Calculated properties

With HSE06, we obtain for Mg3Zn4CdS2Se2Te4 in P1 an energy of mixing from Zn2Cd2SSeTe2 and Mg2Zn2SSeTe2 in the P-4 structure of -0.212 meV/atom.